DFT results

formula, space group, case, theory, remark, result
KRhO2, "P-3m1, #164", -, DFT-r2SCAN, -, effective mass of electrons 1.08 m0
Ga3BN2P2, P3m1, -, DFT-r2SCAN, -, average volume per atom 13.6 Å3/atom
V2Fe, "P-3m1, #164", under 7.5 GPa pressure, DFT-HSE06, -, wavenumber of the lowest-lying optical phonon at the Brillouin zone centre (negative if imaginary) 274.0 1/cm
LaNiRuSi2, "I-4m2, #119", -, DFT-r2SCAN, -, average volume per atom 17.1 Å3/atom
C3IN, "P21/m, #11", keeping the C3BrN lattice, PET-OMAD-S+D3(BJ) (machine-learned potential), without LO-TO splitting, ω_max(Γ) 2278 1/cm
TeSe2, C2, -0.75% biaxial strain in the (010) plane, r²SCAN+rVV10, -, calculated lowest direct band-gap energy E_dir 0.857 eV
HfZrZn2Cu2Al2, "P-4m2, #115", -, PET-OMAD-S (machine-learned potential), -, "C44 51.69 GPa; Poisson's ratio ν_H in the Hill approximation 0.379; v_L (polycrystal) 4.467 km/s; speed of sound (shear waves, polycrystal) 1.971 km/s; θ_D from the mean sound velocity 266.9 K"
MgTi2C, "P63/mmc, #194", -, MACE-MPA-0 (machine-learned potential), -, formation energy -0.50 eV per atom